Simulation summary

GeS2 in Pa-3, #205
functional: HSE06+D3(BJ)
remark: doubtful: it includes the strain energy of another functional's geometry
total energy with respect to the P3121 structure: 333.1 meV per atom

stishovite (SiO2) in P42/mnm
functional: PBEsol+D3(BJ)
remark: doubtful: it includes the strain energy of another functional's geometry
total energy with respect to the P3121 structure: -1.07 meV per atom

alpha-B2O3, initial structure: P31
functional: PBE0
remark: doubtful: it includes the strain energy of another functional's geometry
total energy with respect to the P3121 structure: -0.11 meV per atom

ZrO2 in Pbca, #61
functional: r²SCAN
total energy with respect to the P3121 structure: -341.6 meV per atom